[PBEsol] PbSb2O6 (R3) (remark: without LO-TO splitting): highest Γ-point phonon frequency = 694 1/cm
[rigid-ion Morse (force field)] ordered Mg₀.₁₂₅Zn₀.₈₇₅O (P3m1): V/N = 11.7 Å^3/atom
[PBEsol] AgYS₂ (R-3m), using the NaYS₂ cell parameters: mean nearest-neighbour distance = 2.781 Å, average distance from the Ag site to its 6 nearest neighbors = 2.859 Å
[MACE-MPA-0 (machine-learned potential)] Fe₂CoNiB₄ (Pm): formation energy = -0.33 eV atom⁻¹
[r²SCAN] ordered In₀.₅Ga₀.₅ (Aem2), uniaxial strain ε = +2.4% along [001]: near-Fermi-level density of states (DOS, window half-width ≈ 0.2 eV) = 0.200 states/eV per atom, elastic strain energy = 2.483 meV atom⁻¹, axial stress under uniaxial loading (tensile positive) = 1.610 GPa
[PBE] Ga-jadeite (NaGaSi₂O₆): min. Ga–1NN distance = 1.943 Å, longest Ga–neighbour distance in the first coordination sphere = 2.119 Å
[PBE] WN₂ (tungsten dinitride) (P6₃/mmc): ε(0) = 14.1
[GFN1-xTB (tight binding)] WSSe, sheet: reciprocal of the direction-averaged inverse hole effective mass = 0.752 m₀
[r²SCAN] wurtzite silicon carbide, -1.5% isotropic strain within the (0001) plane: lattice constant a = 3.029 Å, length of lattice vector c = 5.062 Å, density ρ = 3.311 g/cm^3, mean nearest-neighbour distance = 1.862 Å, min. C–1NN distance = 1.862 Å, longest C–neighbour distance in the first coordination sphere = 1.893 Å [expt.: unstrained SiC (2H (wurtzite), P63mc): a = 3.08, c = 5.05 Å; unstrained SiC (2H wurtzite, P63mc): density = 3.2 g/cm³ (single crystal, X-ray density, X-ray diffraction)]
[revPBE] hcp lithium metal (P6₃/mmc) (remark: without LO-TO splitting): highest Γ-point phonon frequency = 321 1/cm
[PBE] SrGa₂Al₂ (C2/m): V/N = 22.2 Å^3/atom
[PBE] Pb2F2ClBr (P4mm): lowest q = 0 optical phonon frequency ν_opt (minus sign if imaginary) = 25.65 1/cm, mean electronic dielectric constant ε∞ = 4.772, long-wavelength refractive index n∞ averaged over polarisation directions = 2.185, optical birefringence (extraordinary minus ordinary) = -0.193
[r2SCAN+rVV10] Ca3AsP (Pm-3m): theoretical electronic band gap = 0.59 eV
[GFN1-xTB (tight binding)] W₃MoS₄Se₄ (Cm), -0.8% isotropic strain within the (100) plane (remark: doubtful): me* = 0.87 m₀
[PET-OMAD-S (machine-learned potential)] Ge₇C (C2/m): V/N = 19.7 Å^3/atom
[rev-vdW-DF2] B₃N₂As (C2/m): formation energy = -0.50 eV atom⁻¹
[r²SCAN] Hf₄N₃ (I4/mmm), -0.5% isotropic strain within the (001) plane: V/N = 13.1 Å^3/atom
[PBE] Hf2SnSiO8 (I-4m2): lowest q = 0 optical phonon frequency ν_opt (minus sign if imaginary) = 29.99 1/cm, mean electronic dielectric constant ε∞ = 4.308, long-wavelength refractive index n∞ averaged over polarisation directions = 2.076, optical birefringence (extraordinary minus ordinary) = 0.132
[Stillinger-Weber (force field)] MoSe₂ (molybdenum diselenide), sheet, strained +1% along both in-plane axes (remark: without LO-TO splitting): highest Γ-point phonon frequency = 404 1/cm
[vdW-DF] InGa5SbAs5 (P3m1), -1% biaxial strain in the (0001) plane: theoretical electronic band gap = 0.00 eV
[PBEsol] V5C2N3 (R-3m): near-Fermi-level density of states (DOS, window half-width ≈ 0.2 eV) = 0.738 states/eV per atom
[PBEsol] CdZnGa₄O₈ (F-43m), external pressure of 5 GPa: ε(0) = 10.9
[r2SCAN+rVV10] L12 PdCu₃ (remark: doubtful): average electron speed at the Fermi level = 7.343 10⁵ m/s
[LDA] SrHF (strontium hydride fluoride) (F-43m): theoretical electronic band gap = 4.21 eV